{"formula": "Tl2HgSiTe4", "sg": "I-42m, no. 121", "case": "(001) surface plane, 17.5 Å thick layer", "xc": "DFT-r2SCAN", "remark": "doubtful: it includes the strain energy of another functional's geometry", "E_surf [J/m^2]": 0.56}